DFT results

Formula & System & Functional & Remark & Thermochemical threshold energy at 0 K [eV] \\
\hline
reaction Au(PF₃)(g) + e⁻ → Au⁻(g) + PF₃(g) & - & PBE0-D3(BJ)//ωB97X-D3(BJ) & not checked against measurements & -1.24 \\
gas-phase electron-impact dissociative ionization AlClI + e⁻ → Cl⁺ + AlI + 2e⁻ & - & PBE0-D3(BJ)//ωB97X-D3(BJ) & not checked against measurements & 16.16 \\
gas-phase ion-pair formation e⁻ + HfCl3(Me-amd) → HfCl2(Me-amd)⁺ + Cl⁻ + e⁻ & Me-amd: N,N'-dimethylacetamidinato & r2SCAN-D4//ωB97X-D3(BJ) & not checked against measurements & 7.06 \\
gas-phase electron-impact dissociative ionization TaCl₂(NH₂) + e⁻ → Cl⁺ + TaCl(NH₂) + 2e⁻ & - & B2GP-PLYP-D3(BJ)//ωB97X-D3(BJ) & not checked against measurements; a ground state's spin is unsure & 17.85 \\